Computed values

According to rev-vdW-DF2 with HSE06 band edges, a tungsten-for-aluminum substitution (W_Al) in aluminum antimonide AlSb (with the pure elements as reservoirs) (remark: not checked against measurements) has a defect formation energy E^f for a mid-gap Fermi level of 4.46 eV and a stable charge state q at midgap EF of 1 e.
According to r2SCAN+rVV10, Ba-doped orthorhombic Pbcn HfO2 with 3.12% of cation sites doped and charge-compensating O vacancies on 1.56% of O sites (clamped to the polar phase's (001) plane at -1% biaxial strain, in its own lowest orientation, one quasi-random Hf31BaO63 cell) has a cell volume divided by the number of cation sites of 36.55 Å³ and an average in-plane stress (positive = tensile, negative = compressive) of 0.7 GPa.
According to HSE06 ΔSCF on r2SCAN geometries, a lithium-for-hafnium substitution (Li_Hf) in monoclinic HfO2 (No. 14) (charge -3, atom: Hf with 7 O at 1.97 to 2.33 Å, 3.0 Å from the defect) (remark: such values missed their lab check, which had only other elements; the frozen core may make Hf's shifts 10 to 20% too large) has a Hf 4f core-level shift relative to the perfect crystal of -0.88 eV.
According to DFT-PBEsol, La-doped ferroelectric orthorhombic ZrO2 (Pca2_1) with 12.5% of the cations substituted, the dopants clustered on neighboring sites and charge-compensating vacancies on 3.12% of the O sites (stress-free, Zr28La4O62 cell, single domain, axis 1 the long one and 3 along the polarization as counted from fluorite) (remark: not checked against measurements; the polar phase is strongly distorted) has an e33 of 1.03 C/m², an e31 of 0.80 C/m², an e32 of -0.42 C/m², an e15 of 0.49 C/m² and an e24 of 1.08 C/m².